PBEsol run on diffusion of the pair of substitutional W and a vacancy on Si sites along the (110) twin boundary in MnP-type NiSi (remark: not checked against measurements) finished: segregation energy from the same defect in bulk NiSi (negative if bound) = -1.80 eV